Computed values

formula & symmetry & method & result \\
\hline
TaNb2W3 & P4/mmm, tetragonal & DFT (r2SCAN) & electrons per atom (filled shells, Ta 5d) 4.0; band centre from the Fermi level (filled shells, Ta 5d) -2.14 eV; electrons per atom (filled shells, Nb 4d) 4.3; band centre from the Fermi level (filled shells, Nb 4d) -2.09 eV; electrons per atom (filled shells, W 5d) 5.0; band centre from the Fermi level (filled shells, W 5d) -1.98 eV \\
LuNi4Cd & F-43m, cubic & DFT (r2SCAN) & electrons per atom (filled shells, Lu 5d) 2.7; band centre from the Fermi level (filled shells, Lu 5d) -2.75 eV; electrons per atom (filled shells, Lu 4f) 14; band centre from the Fermi level (filled shells, Lu 4f) -4.34 eV; electrons per atom (filled shells, Ni 3d) 8.9; band centre from the Fermi level (filled shells, Ni 3d) -1.78 eV \\
LaAgHg & P-6m2, hexagonal & DFT (r2SCAN) & electrons per atom (filled shells, La 5d) 2.5; band centre from the Fermi level (filled shells, La 5d) -1.93 eV; electrons per atom (filled shells, La 4f) 0.2; band centre from the Fermi level (filled shells, La 4f) -1.39 eV; electrons per atom (filled shells, Ag 4d) 9.8; band centre from the Fermi level (filled shells, Ag 4d) -4.87 eV \\
K2NaTlBr4 & P2/m & r²SCAN+rVV10 & electrons per atom (filled shells, K 3p) 6.0; band centre from the valence band top (filled shells, K 3p) -12.48 eV; electrons per atom (filled shells, Tl 6s) 1.9; band centre from the valence band top (filled shells, Tl 6s) -3.30 eV; electrons per atom (filled shells, Tl 6p) 0.9; electrons per atom (filled shells, Br 4p) 5.7 \\
C8H6N2O & P21/c, monoclinic & r²SCAN+rVV10 & electrons per atom (filled shells, C 2p) 2.7; band centre from the valence band top (filled shells, C 2p) -4.88 eV; electrons per atom (filled shells, H 1s) 0.7; band centre from the valence band top (filled shells, H 1s) -6.00 eV; electrons per atom (filled shells, O 2p) 4.7; band centre from the valence band top (filled shells, O 2p) -2.91 eV \\
BaSr9Ca2 & P4/mmm, tetragonal & DFT (r2SCAN) & electrons per atom (filled shells, Ba 5p) 6.0; band centre from the Fermi level (filled shells, Ba 5p) -14.75 eV \\
MoCo2B4 & Immm, orthorhombic & DFT (r2SCAN) & electrons per atom (filled shells, Mo 4d) 5.1; band centre from the Fermi level (filled shells, Mo 4d) -4.76 eV; electrons per atom (filled shells, Co 3d) 7.8; band centre from the Fermi level (filled shells, Co 3d) -2.55 eV; electrons per atom (filled shells, B 2p) 2.5; band centre from the Fermi level (filled shells, B 2p) -6.23 eV \\
CsCaScBr6 & P312, trigonal & r²SCAN+rVV10 & electrons per atom (filled shells, Cs 5p) 6.0; band centre from the valence band top (filled shells, Cs 5p) -6.28 eV; electrons per atom (filled shells, Sc 3d) 1.5; electrons per atom (filled shells, Br 4p) 5.6; band centre from the valence band top (filled shells, Br 4p) -1.00 eV \\